spinel Cr2ZnO4; PBEsol+U, on the crystal relaxed again in that, with a U of 2.8 eV on Cr (remark: the highest polar mode's); TO(Γ) frequency: 601 cm⁻¹